{"compound": "alpha-MgCl2", "space_group": "R-3m", "method": "revPBE+D3(BJ)", "calculated band gap [eV]": 5.79, "measured": "band gap 9.2 eV"}
{"compound": "ordered Mg0.5Zn0.5Se", "space_group": "R3m", "system": "(11-20) face, 10.2 Å film", "method": "PBEsol", "mean distance to the nearest neighbour [Å]": 2.442, "distance between the film's outermost nuclei [Å]": 8.674, "shortest distance between two atoms [Å]": 2.368}
{"compound": "CGe2O2", "space_group": "I-4m2", "system": "V_{Ge}^{0} defect, 25-atom cell, from the pure elements", "method": "PBE+D3(BJ)", "formation energy [eV]": 7.97}
{"compound": "TiSi", "system": "(100) film, about 11 Å thick", "method": "PBEsol", "lattice constant a [Å]": 3.787, "lattice constant b [Å]": 4.135, "mean distance to the nearest neighbour [Å]": 2.606, "height between the outermost atoms [Å]": 9.072}
{"compound": "NNb", "system": "(10-10) surface slab, about 10 Å thick, with Ta for the outermost Nb", "method": "PBEsol", "density of states within about 0.2 eV of the Fermi level [states/eV per atom]": 0.458}
{"compound": "rhombohedral GeTe", "system": "(11-20) face, 6.3 Å film", "method": "LAK", "remark": "doubtful: it includes the strain energy of another functional's geometry", "surface energy [J/m2]": 0.31}
{"compound": "calcite-type GaBO3", "space_group": "R-3c", "system": "Ge substituting for Ga, 1 in 8", "method": "MACE-MPA-0 (machine-learned potential)", "substitution energy [eV]": 1.25}
{"compound": "rutile O2V", "space_group": "P4_2/mnm", "method": "LDA", "lattice constant a [Å]": 4.534, "lattice constant c [Å]": 2.723, "density [g/cm³]": 4.921, "mean distance to the nearest neighbour [Å]": 1.884, "shortest distance between two atoms [Å]": 1.884, "measured": "a = 4.54 Å (rutile, X-ray diffraction), density 4.65 g/cm³ (tetragonal, theoretical density)"}